Calculations on C migration by the interstitial mechanism in HfSiO4 (zircon-type, charge -2) with CCSD(T) embedded in RPA+ (remark: this method missed its lab check) yield a migration barrier (along [1 0 0]) of 1.22 eV.
Calculations on a substitutional Si impurity at the Ga site in CuZnGaSe3 (Cm) with hybrid DFT (HSE06) yield a transition level above valence band (+1/0) of 1.18 eV and a transition level below conduction band (+1/0) of 0.01 eV.